Pt3SSe5 (Cm, no. 8)
functional: PET-OMAD-S (machine-learned potential)
remark: doubtful: it includes the strain energy of another functional's geometry
formation energy: -0.41 eV/atom